{"formula": "Ru3Sc2Si3Ti", "sg": "No. 8", "case": "Ni substituting for Si (next to 3 Ru, 4 Sc and 2 Ti), sublattice concentration 1/9", "xc": "SevenNet-0 (machine-learned potential)", "substitution energy [eV]": 1.53}
{"formula": "LaBiO4", "case": "(001) film, about 10 Å thick (on the ordered crystal's own axes)", "xc": "HISS", "theoretical band gap [eV]": 2.49}
{"formula": "Ge2PtTi2", "sg": "No. 127", "xc": "PET-MAD-S 1.6 (machine-learned potential)", "bulk modulus [GPa]": 141}
{"formula": "AlB2-type B2Cr", "case": "(10-11) facet, film thickness 3.9 Å", "xc": "BLYP+SOC", "density of states within about 0.2 eV of the Fermi level [states/eV per atom]": 0.469, "largest spin moment on one atom [μB]": 0.795, "largest orbital moment on one atom, in size [μB]": 0.005}
{"formula": "Ca2Mg4Zn", "sg": "No. 166", "case": "(0001) facet, film thickness 14.8 Å", "xc": "PBEsol", "density of states within about 0.2 eV of the Fermi level [states/eV per atom]": 0.727}
{"formula": "YInAl6N8", "sg": "Pm", "case": "neutral N vacancy (site 7 of 8), 32-atom cell, from the pure elements", "xc": "PBEsol", "formation energy [eV]": 5.03}
{"formula": "AlIn2P3", "sg": "No. 8", "case": "(010) facet, film thickness 18.3 Å", "xc": "HSE06", "theoretical band gap [eV]": 1.79}
{"formula": "CCa2Fe2NP2", "sg": "No. 74", "xc": "r²SCAN", "magnetic moment [μB per atom]": 0.36}
{"formula": "Ag5La2Zn3", "sg": "No. 5", "xc": "r²SCAN", "formation energy [eV per atom]": -0.22}
{"formula": "Ga5As4Sb", "sg": "I-4", "case": "(100) surface, 18.2 Å film", "xc": "r²SCAN", "electron affinity [eV]": 3.58}
{"formula": "HgPb2SnTe4", "sg": "No. 10", "xc": "PET-MAD-S 1.6 (machine-learned potential)", "volume [Å³ per atom]": 32.8}
{"formula": "Mg5Zn3", "sg": "No. 193", "case": "neutral interstitial H, periodic cell with 32 atoms", "xc": "PBEsol", "density of states within about 0.4 eV of the Fermi level [states/eV per atom]": 0.335}